compound & space group & system & theory & result \\
\hline
Pb3GeSn2 & P3m1 & - & MACE-MPA-0 (machine-learned potential) & arithmetic mean of the Voigt and Reuss shear moduli 8.68 GPa; VRH-averaged elastic modulus E 23.77 GPa; C11 42.94 GPa; C12 25.49 GPa; C13 23.49 GPa; C33 42.13 GPa \\
Sc5Fe4Cu & P4/mmm & - & PET-OMat-S (machine-learned potential) & arithmetic mean of the Voigt and Reuss shear moduli 36.11 GPa; VRH-averaged elastic modulus E 94.52 GPa; C11 139.3 GPa; C12 48.47 GPa; C13 60.41 GPa; C33 125.1 GPa \\
CaLiSeF & P4/nmm & on the lattice of SrLiSeF & PET-MAD-S 1.6 (machine-learned potential) & arithmetic mean of the Voigt and Reuss shear moduli 16.70 GPa; VRH-averaged elastic modulus E 43.12 GPa; C11 81.15 GPa; C12 4.29 GPa; C13 18.21 GPa; C33 65.44 GPa \\
Zr6Pb2O & P-3m1 & - & PET-MAD-S 1.6 (machine-learned potential) & arithmetic mean of the Voigt and Reuss shear moduli 32.97 GPa; VRH-averaged elastic modulus E 89.81 GPa; C11 157.7 GPa; C12 92.92 GPa; C13 72.99 GPa; C33 181.6 GPa \\
ZnAuAg3 & P1 & - & PET-MAD-S 1.6 (machine-learned potential) & arithmetic mean of the Voigt and Reuss shear moduli 23.42 GPa; VRH-averaged elastic modulus E 64.75 GPa; highest phonon frequency at q = 0 for the cell used in the calculation 162.5 1/cm; ΔE relative to the Cm ordered structure (100% unlike pairs) 10.71 meV/atom; Hill-averaged Poisson ratio 0.383; longitudinal wave speed c_L in a polycrystal 3.259 km/s \\
Pb2GeBeTe4 & Cmmm & - & PET-OMat-S (machine-learned potential) & arithmetic mean of the Voigt and Reuss shear moduli 15.45 GPa; VRH-averaged elastic modulus E 39.91 GPa; Hill-averaged Poisson ratio 0.291; longitudinal wave speed c_L in a polycrystal 2.808 km/s; transverse acoustic velocity v_T in polycrystalline form 1.523 km/s; Debye temperature derived from elastic moduli 160.4 K \\
CdZn6S7 & R3m & - & Stillinger-Weber (force field) & arithmetic mean of the Voigt and Reuss shear moduli 26.40 GPa; VRH-averaged elastic modulus E 71.09 GPa; C11 112.1 GPa; C12 55.28 GPa; C13 59.38 GPa; C33 123.0 GPa \\
MgZn3C4N8 & R-3m & - & DFT-PBEsol & arithmetic mean of the Voigt and Reuss shear moduli 30.73 GPa; VRH-averaged elastic modulus E 84.80 GPa; C11 153.0 GPa; C12 64.57 GPa; C13 79.40 GPa \\